Al1 In5 N5 P1 [P3m1]
functional: DFT (LDA)
E_f: -0.3 eV/atom

Ge5S2Se3 [C2/m]
functional: DFT (LDA)
remark: doubtful: it includes the strain energy of another functional's geometry
E_f: -0.3 eV/atom